| Formula | Symmetry | Theory | Result |
|---|---|---|---|
| Sr$_{2}$Ni$_{2}$ZrS$_{5}$ | #12 | r2SCAN | plasma frequency 1.37 eV; rms Fermi velocity 1.99 ×10⁵ m/s; resistivity times mean free path 58.5 ×10⁻¹⁶ Ω m²; lowest plasma frequency 0.39 eV; highest plasma frequency 2.15 eV; resistivity times mean free path along best axis 26.5 ×10⁻¹⁶ Ω m² |
| ScNi$_{3}$ | #221 | r2SCAN | plasma frequency 4.01 eV; rms Fermi velocity 3.18 ×10⁵ m/s; resistivity times mean free path 12.6 ×10⁻¹⁶ Ω m²; spin polarisation of current -5 % |
| ordered In$_{0.5}$Ga$_{0.5}$Sn$_{2}$ | #71 | r2SCAN | plasma frequency 8.50 eV; rms Fermi velocity 13.1 ×10⁵ m/s; resistivity times mean free path 9.26 ×10⁻¹⁶ Ω m²; lowest plasma frequency 8.17 eV; highest plasma frequency 8.80 eV; resistivity times mean free path along best axis 8.95 ×10⁻¹⁶ Ω m² |
| Y3Pd3Al8 | C2/m | r2SCAN | plasma frequency 3.06 eV; rms Fermi velocity 4.53 ×10⁵ m/s; resistivity times mean free path 25.3 ×10⁻¹⁶ Ω m²; lowest plasma frequency 2.55 eV; highest plasma frequency 3.82 eV; resistivity times mean free path along best axis 16.4 ×10⁻¹⁶ Ω m² |
| Fe$_{4}$Rh$_{4}$Pt$_{5}$ | #87 | r2SCAN | plasma frequency 3.86 eV; rms Fermi velocity 3.31 ×10⁵ m/s; resistivity times mean free path 12.9 ×10⁻¹⁶ Ω m²; lowest plasma frequency 3.75 eV; highest plasma frequency 4.08 eV; resistivity times mean free path along best axis 10.5 ×10⁻¹⁶ Ω m² |
| PuRhPdAu | #47 | r2SCAN | plasma frequency 2.20 eV; rms Fermi velocity 2.74 ×10⁵ m/s; resistivity times mean free path 33.2 ×10⁻¹⁶ Ω m²; lowest plasma frequency 1.96 eV; highest plasma frequency 2.34 eV; resistivity times mean free path along best axis 27.1 ×10⁻¹⁶ Ω m² |
| YAu$_{5}$ | #216 | r2SCAN | plasma frequency 3.68 eV; rms Fermi velocity 4.71 ×10⁵ m/s; resistivity times mean free path 19.3 ×10⁻¹⁶ Ω m² |
| Ba$_{2}$IrPdGa$_{6}$ | #166 | r2SCAN | plasma frequency 2.56 eV; rms Fermi velocity 3.44 ×10⁵ m/s; resistivity times mean free path 28.1 ×10⁻¹⁶ Ω m²; lowest plasma frequency 2.49 eV; highest plasma frequency 2.59 eV; resistivity times mean free path along best axis 27.1 ×10⁻¹⁶ Ω m² |
| Mg8PtZn2 | C2/m | r2SCAN | plasma frequency 5.86 eV; rms Fermi velocity 9.41 ×10⁵ m/s; resistivity times mean free path 14.3 ×10⁻¹⁶ Ω m²; lowest plasma frequency 5.49 eV; highest plasma frequency 6.31 eV; resistivity times mean free path along best axis 12.1 ×10⁻¹⁶ Ω m² |
| Ba$_{2}$AuIn$_{2}$ | #38 | r2SCAN | plasma frequency 3.53 eV; rms Fermi velocity 5.33 ×10⁵ m/s; resistivity times mean free path 22.1 ×10⁻¹⁶ Ω m²; lowest plasma frequency 2.00 eV; highest plasma frequency 4.25 eV; resistivity times mean free path along best axis 14.9 ×10⁻¹⁶ Ω m² |
| Sr4IrPd | C2/c | r2SCAN | plasma frequency 2.38 eV; rms Fermi velocity 3.75 ×10⁵ m/s; resistivity times mean free path 34.6 ×10⁻¹⁶ Ω m²; lowest plasma frequency 1.77 eV; highest plasma frequency 3.28 eV; resistivity times mean free path along best axis 20.1 ×10⁻¹⁶ Ω m² |
| Y$_{3}$CoNi | #12 | r2SCAN | plasma frequency 1.82 eV; rms Fermi velocity 1.93 ×10⁵ m/s; resistivity times mean free path 32.0 ×10⁻¹⁶ Ω m²; lowest plasma frequency 1.19 eV; highest plasma frequency 2.32 eV; resistivity times mean free path along best axis 20.1 ×10⁻¹⁶ Ω m² |
| La$_{2}$NiIr$_{4}$Ge$_{3}$ | #115 | r2SCAN | plasma frequency 2.43 eV; rms Fermi velocity 2.86 ×10⁵ m/s; resistivity times mean free path 26.0 ×10⁻¹⁶ Ω m²; lowest plasma frequency 0.95 eV; highest plasma frequency 2.90 eV; resistivity times mean free path along best axis 18.5 ×10⁻¹⁶ Ω m² |
| GdRh$_{2}$Si$_{2}$ | #139 | r2SCAN | plasma frequency 3.15 eV; rms Fermi velocity 5.02 ×10⁵ m/s; resistivity times mean free path 27.1 ×10⁻¹⁶ Ω m²; lowest plasma frequency 2.98 eV; highest plasma frequency 3.24 eV; resistivity times mean free path along best axis 25.1 ×10⁻¹⁶ Ω m² |
| Ca$_{2}$AuZnN | #11 | r2SCAN | plasma frequency 3.38 eV; rms Fermi velocity 4.99 ×10⁵ m/s; resistivity times mean free path 23.9 ×10⁻¹⁶ Ω m²; lowest plasma frequency 1.65 eV; highest plasma frequency 5.01 eV; resistivity times mean free path along best axis 12.5 ×10⁻¹⁶ Ω m² |
| SrPd2ZnAl | I-4m2 | r2SCAN | plasma frequency 5.69 eV; rms Fermi velocity 8.11 ×10⁵ m/s; resistivity times mean free path 13.1 ×10⁻¹⁶ Ω m²; lowest plasma frequency 4.60 eV; highest plasma frequency 6.16 eV; resistivity times mean free path along best axis 11.2 ×10⁻¹⁶ Ω m² |
| Ca$_{5}$Pt$_{3}$ | #140 | r2SCAN | plasma frequency 2.44 eV; rms Fermi velocity 3.89 ×10⁵ m/s; resistivity times mean free path 34.3 ×10⁻¹⁶ Ω m²; lowest plasma frequency 2.37 eV; highest plasma frequency 2.57 eV; resistivity times mean free path along best axis 29.7 ×10⁻¹⁶ Ω m² |
| Mg$_{3}$RhPt$_{2}$ | #123 | r2SCAN | plasma frequency 5.07 eV; rms Fermi velocity 7.44 ×10⁵ m/s; resistivity times mean free path 16.2 ×10⁻¹⁶ Ω m²; lowest plasma frequency 5.01 eV; highest plasma frequency 5.19 eV; resistivity times mean free path along best axis 15.1 ×10⁻¹⁶ Ω m² |
| YZrIr | #62 | r2SCAN | plasma frequency 2.45 eV; rms Fermi velocity 2.43 ×10⁵ m/s; resistivity times mean free path 21.9 ×10⁻¹⁶ Ω m²; lowest plasma frequency 2.06 eV; highest plasma frequency 3.02 eV; resistivity times mean free path along best axis 15.1 ×10⁻¹⁶ Ω m² |
| Sc$_{3}$Zr$_{4}$TaN$_{8}$ | #166 | r2SCAN | plasma frequency 5.95 eV; rms Fermi velocity 7.60 ×10⁵ m/s; resistivity times mean free path 11.3 ×10⁻¹⁶ Ω m²; lowest plasma frequency 5.84 eV; highest plasma frequency 6.15 eV; resistivity times mean free path along best axis 10.5 ×10⁻¹⁶ Ω m² |
| ScZrSb | #139 | r2SCAN | plasma frequency 3.47 eV; rms Fermi velocity 3.12 ×10⁵ m/s; resistivity times mean free path 14.3 ×10⁻¹⁶ Ω m²; lowest plasma frequency 2.49 eV; highest plasma frequency 3.86 eV; resistivity times mean free path along best axis 11.6 ×10⁻¹⁶ Ω m² |
| CoInPaS$_{3}$ | #63 | r2SCAN | plasma frequency 0.88 eV; rms Fermi velocity 1.73 ×10⁵ m/s; resistivity times mean free path 120 ×10⁻¹⁶ Ω m²; lowest plasma frequency 0.28 eV; highest plasma frequency 1.39 eV; resistivity times mean free path along best axis 50.3 ×10⁻¹⁶ Ω m² |
| LaPdZn3 | P63/mmc | r2SCAN | plasma frequency 3.42 eV; rms Fermi velocity 4.17 ×10⁵ m/s; resistivity times mean free path 18.8 ×10⁻¹⁶ Ω m²; lowest plasma frequency 3.41 eV; highest plasma frequency 3.42 eV; resistivity times mean free path along best axis 18.6 ×10⁻¹⁶ Ω m² |
| ScPtAg | Cmcm | r2SCAN | plasma frequency 4.43 eV; rms Fermi velocity 5.19 ×10⁵ m/s; resistivity times mean free path 15.0 ×10⁻¹⁶ Ω m²; lowest plasma frequency 2.83 eV; highest plasma frequency 5.66 eV; resistivity times mean free path along best axis 9.62 ×10⁻¹⁶ Ω m² |
| CaPt$_{2}$Cu$_{3}$ | #191 | r2SCAN | plasma frequency 5.49 eV; rms Fermi velocity 7.35 ×10⁵ m/s; resistivity times mean free path 12.5 ×10⁻¹⁶ Ω m²; lowest plasma frequency 5.09 eV; highest plasma frequency 6.20 eV; resistivity times mean free path along best axis 10.3 ×10⁻¹⁶ Ω m² |
| Ag$_{3}$GeS$_{4}$ | #121 | r2SCAN | plasma frequency 2.18 eV; rms Fermi velocity 1.99 ×10⁵ m/s; resistivity times mean free path 22.3 ×10⁻¹⁶ Ω m²; lowest plasma frequency 2.05 eV; highest plasma frequency 2.25 eV; resistivity times mean free path along best axis 19.7 ×10⁻¹⁶ Ω m² |
| Pd$_{4}$Cu$_{2}$Zn | #1 | r2SCAN | plasma frequency 3.88 eV; rms Fermi velocity 4.70 ×10⁵ m/s; resistivity times mean free path 16.2 ×10⁻¹⁶ Ω m²; lowest plasma frequency 3.64 eV; highest plasma frequency 4.10 eV; resistivity times mean free path along best axis 14.9 ×10⁻¹⁶ Ω m² |
| ScTaCoRu | #216 | r2SCAN | plasma frequency 3.28 eV; rms Fermi velocity 4.49 ×10⁵ m/s; resistivity times mean free path 21.5 ×10⁻¹⁶ Ω m²; spin polarisation of current 70 % |
| SrPdSi$_{2}$ | #63 | r2SCAN | plasma frequency 4.88 eV; rms Fermi velocity 6.65 ×10⁵ m/s; resistivity times mean free path 14.5 ×10⁻¹⁶ Ω m²; lowest plasma frequency 3.26 eV; highest plasma frequency 5.89 eV; resistivity times mean free path along best axis 10.0 ×10⁻¹⁶ Ω m² |
| Ba$_{2}$ZrTaS$_{6}$ | #14 | r2SCAN | plasma frequency 3.12 eV; rms Fermi velocity 6.30 ×10⁵ m/s; resistivity times mean free path 31.8 ×10⁻¹⁶ Ω m²; lowest plasma frequency 3.08 eV; highest plasma frequency 3.17 eV; resistivity times mean free path along best axis 31.3 ×10⁻¹⁶ Ω m² |
| La$_{3}$Zn$_{2}$Si$_{3}$ | #63 | r2SCAN | plasma frequency 2.44 eV; rms Fermi velocity 2.73 ×10⁵ m/s; resistivity times mean free path 24.3 ×10⁻¹⁶ Ω m²; lowest plasma frequency 1.95 eV; highest plasma frequency 2.65 eV; resistivity times mean free path along best axis 20.4 ×10⁻¹⁶ Ω m² |
| YPt5 | Cmmm | r2SCAN | plasma frequency 4.43 eV; rms Fermi velocity 3.51 ×10⁵ m/s; resistivity times mean free path 10.7 ×10⁻¹⁶ Ω m²; lowest plasma frequency 3.83 eV; highest plasma frequency 4.80 eV; resistivity times mean free path along best axis 9.49 ×10⁻¹⁶ Ω m² |